Formula, Method, Remark, ΔrE for separately adsorbed species [eV]
decomposition of surface-bound Al(CH3)Cl2 to surface-bound AlCl2 and CH3 on aluminum-terminated NiAl(100), RPBE//rev-vdW-DF2, this method puts whole depositions too far uphill, 0.04